Calculated properties

AgIn (P3m1), +0.8% uniaxial strain along [0001] by r²SCAN → average band velocity magnitude at EF 9.910 10⁵ m/s, strain energy per atom 0.371 meV/atom, axial stress under uniaxial loading (tensile positive) 0.582 GPa